DFT results

Within DFT-r2SCAN, tetragonal CsRuIrAs₂ [I4̄m2] is found to have an electron-phonon resistivity at room temperature along the direction of highest conductivity of 17.19 uOhm cm, an electrical resistivity anisotropy ratio (max/min) of 60.94, an electrical resistivity due to phonon scattering at 77 K, calculated with Ziman's formula and the r2SCAN functional of 4.41 uOhm cm, a temperature coefficient of the phonon-limited resistivity at room temperature in r2SCAN of 0.36 % per K, a Drude mean free time of electrons at room temperature from the r2SCAN functional of 26.6 fs and a ħω_p (r²SCAN) of 2.68 eV.